Computed values

Formula & Space group & System & Method & Remark & Hole effective mass (harmonic mean over directions) [m_0] & Strain energy per atom [meV atom⁻¹] & Half-trace of the in-plane stress tensor (compression negative) [GPa] \\
\hline
monoclinic Pt$_{2}$S$_{8}$SnTi & C2/m, monoclinic & (001) in-plane biaxial strain of +2.4% & GFN1-xTB (tight binding) & doubtful: it relaxed to a cell whose proportions differ from the given one's by over 8% & 0.817 & 4.505 & 1.553 \\